Simulation summary

* NbNiRu₂ [P4/mmm]: r2SCAN meta-GGA bare plasma frequency ωpl 6.14 eV, root-mean-square Fermi velocity 4.86 ×10⁵ m/s, ρ·λ 7.23 ×10⁻¹⁶ Ω m², lowest free-carrier plasma energy 5.71 eV, ωp,max 6.35 eV, resistivity–mean free path product along the best axis 6.73 ×10⁻¹⁶ Ω m²